Computed values

| formula | space group | case | method | result |
|---|---|---|---|---|
| Ca₂CuPt₃ | R-3m, #166 | neutral Cu vacancy, 24-atom host supercell | LDA | density of electronic states g(E) within roughly 0.4 eV on either side of the Fermi level 0.506 states/eV per atom |
| C₄Mo₂SiZr | P3m1, #156 | - | GGA-PBEsol | density of electronic states g(E) within roughly 0.4 eV on either side of the Fermi level 0.384 states/eV per atom |
| Al₇NiRu₆ | R-3, #148 | Si dopant on an Al site (next to 1 Ni and 7 Ru), 1 out of 14 | optB88-vdW | density of electronic states g(E) within roughly 0.4 eV on either side of the Fermi level 0.618 states/eV per atom |
| Ge₂PSc₆Te₃ | C2/m, #12 | neutral Sc vacancy (site 1 of 2), 36-atom host supercell | HSE12s | density of electronic states g(E) within roughly 0.4 eV on either side of the Fermi level 0.164 states/eV per atom |
| Ge₂Ni₂Zr | P4/nmm, #129 | Ga dopant on a Ge site (5-fold site), 1 out of 16 | r²SCAN+SOC | density of electronic states g(E) within roughly 0.4 eV on either side of the Fermi level 0.511 states/eV per atom |
| CMo₃N₅Ta₃ | P2, #3 | - | HSE | density of electronic states g(E) within roughly 0.4 eV on either side of the Fermi level 0.251 states/eV per atom; energy of mixing ΔE_mix (reference states: TaMoN₂ and TaMoC₂, both in space group Pmm2) -77.35 meV per atom |
| Mo3S3I | R-3 | Se substituting for I, 1 in 4 | GGA-PBEsol | density of electronic states g(E) within roughly 0.4 eV on either side of the Fermi level 0.505 states/eV per atom |
| N₂TeU₂ | P-3m1, #164 | - | rVV10 | density of electronic states g(E) within roughly 0.4 eV on either side of the Fermi level 1.596 states/eV per atom; spin polarisation of the electronic states near the Fermi level 84.57 %; maximum atom-resolved spin moment 1.547 μ_B |
| Al₂CaGePd | Fmm2, #42 | - | rMS-RPBEl | density of electronic states g(E) within roughly 0.4 eV on either side of the Fermi level 0.261 states/eV per atom |
| Al₁₀CuMo₄Ni | Pmmm, #47 | Zn dopant on an Al site (next to 6 Al, 2 Cu and 4 Mo), 1 out of 20 | r²SCAN | density of electronic states g(E) within roughly 0.4 eV on either side of the Fermi level 0.331 states/eV per atom; spin polarisation of the electronic states near the Fermi level -41.02 %; net spin magnetic moment per cell 1.981 μ_B; maximum atom-resolved spin moment 0.685 μ_B |
| La4AgZn3 | P4/mmm | Mg substituting for Ag, 1 in 4 | GGA-PBEsol | density of electronic states g(E) within roughly 0.4 eV on either side of the Fermi level 0.947 states/eV per atom |
| CCr₂Ga MAX phase | - | Li dopant on a Ga site, 1 out of 8 | r²SCAN | density of electronic states g(E) within roughly 0.4 eV on either side of the Fermi level 0.745 states/eV per atom |